Calculated properties

coincidence interface of Ir(111) with N-terminated TiN(111), domain-matched at 16:13 surface unit cells, 13.9° twist, TiN carrying strains of 0.8% and 0.8% by RPBE (remark: not checked against measurements; an idealized interface) -> work of separation between the interfacial Ir layer and the rest of the Ir 3.91 J m-2
coincidence interface of Ir(111) with N-terminated wurtzite AlN(000-1), domain-matched at 4:3 surface unit cells, 30° twist, AlN carrying strains of 1% and 1% by DFT-PBEsol (remark: not checked against measurements; an idealized interface; its electronic or magnetic state is unsure) -> work of separation between the interfacial Ir layer and the rest of the Ir 5.41 J m-2
coincidence interface of Ir(111) with Ti(0001), CSL-type match of 16:13 surface cells, in-plane rotation 13.9°, Ti strain 2.7% and 2.7% by DFT-PBEsol (remark: not checked against measurements; an idealized interface; the interface's composition is only metastable) -> work of separation between the interfacial Ir layer and the rest of the Ir 3.85 J m-2
coincidence interface of Ir(111) with β-Si3N4(0001), domain-matched at 25:3 surface unit cells, 30° twist, Si3N4 carrying strains of 3.2% and 3.2% by DFT-PBEsol (remark: not checked against measurements; an idealized interface) -> work of separation between the interfacial Ir layer and the rest of the Ir 4.70 J m-2
the coincidence interface of Ir(111) with N-terminated WC-type TaN(0001), matched at 16:13 surface cells, rotated by 13.9°, TaN strained by 2.7% and 2.7% by r2SCAN+rVV10 (remark: not checked against measurements; an idealized interface) -> work of separation between the interfacial Ir layer and the rest of the Ir 5.55 J m-2